With HISS, we obtain for a tetragonal Pt2ZnGa2(100) slab in P4/mbm (10.4-Å-thick slab) a calculated VBM–CBM gap of 0.00 eV.

Calculations on a neutral vacancy on the magnesium sublattice (13-fold site) in trigonal Mg3Ag2Ga4Al2 in P-3m1 (supercell of 44 atoms) with DFT (r2SCAN) yield an avg. 1NN radial relaxation around the defect (+ outward, − inward) of -0.185 angstrom and a maximum atomic displacement in the host lattice of 0.975 angstrom.

Calculations on a rhombohedral SrCu3(11-20) slab in R-3m (8.3-Å-thick slab) with LDA (VWN) (remark: doubtful: it includes the strain energy of another functional's geometry) yield a specific surface energy of 1.18 J/m².

With DFT-PBEsol, we obtain for a strontium-on-barium substitution in orthorhombic BaTeS3 in Pnma (1 in every 8 substituted) a substitution energy of 0.44 eV.

Calculations on a monoclinic Hf2Ti3Ge4(010) slab in P21/c (10.3-Å-thick slab) with hybrid DFT (HSE06) yield a work function Φ of 3.36 eV.

Calculations on a tetragonal CaScTiPt2(100) slab in I-4m2 (13.1-Å-thick slab) with DFT (r2SCAN) yield a DOS within ~0.2 eV of E_F of 0.950 states/eV per atom.

Calculations on a neutral vacancy on the platinum sublattice (next to 4 Al, 4 Mn and 4 Ti) in tetragonal Ti2MnPt2PdAl2 in P-4m2 (supercell of 32 atoms) with DFT-PBEsol yield an avg. 1NN radial relaxation around the defect (+ outward, − inward) of -0.091 angstrom and a maximum atomic displacement in the host lattice of 0.324 angstrom.

Calculations on a monoclinic Sn5Se6(010) slab in C2/m (12.3-Å-thick slab) with DFT (r2SCAN) yield a specific surface energy of 0.39 J/m².

With DFT-PBEsol, we obtain for a (110)-cut slab of CaNbRh2 (film thickness ~9 Å, plane indexed on the ordered lattice, Sr replacing the outermost Ca atoms) a work function Φ of 3.18 eV.

Calculations on orthorhombic KNa2P in Pmmn with PET-OMat-S (machine-learned potential) yield a modulus of rigidity (Hill average) of 9.78 GPa, an E_Hill of 24.27 GPa, a Voigt-Reuss-Hill Poisson ratio ν_VRH of 0.241, a longitudinal wave speed c_L in a polycrystal of 4.134 km s⁻¹, a transverse wave speed c_T in a polycrystalline solid of 2.416 km s⁻¹ and a Debye temperature derived from elastic moduli of 260.4 K.

Calculations on a platinum-on-nickel substitution (next to 4 Co and 4 Ni) in orthorhombic Y2Co5Ni5 in Pmmm (1 in every 10 substituted) with HISS (remark: doubtful: the cells may be in different spin or electronic states, so their differences needn't come from the stated change) yield a DOS within ~0.4 eV of E_F of 0.256 states/eV per atom, a spin polarization around the Fermi energy of -3.76 %, a total magnetization of the cell of 22.77 μ_B and a maximum atom-resolved spin moment of 2.139 μ_B.

With r2SCANh, we obtain for cubic Tl2MnBr6 in Fm-3m a magnetic moment of 0.33 μ_B/atom.

With DFT-PBEsol, we obtain for cubic Ag3AuIn4Sn4 in P-43m (remark: doubtful) a DOS within ~0.4 eV of E_F of 0.344 states/eV per atom.

Calculations on the (010) surface of LiSeAsS in Cm (10.6 Å film) with HSEsol yield a valence band maximum below the vacuum level of 5.57 eV.

With DFT (r2SCAN), we obtain for tetragonal CaCu2Al2 in I4/mmm a volume per atom of 17.8 Å^3/atom.

With hybrid DFT (HSE06), we obtain for a neutral O vacancy in BaIrGaO6 in P312 (27-atom cell, from the pure elements) (remark: doubtful: it includes the strain energy of another functional's geometry) a formation energy of 0.22 eV.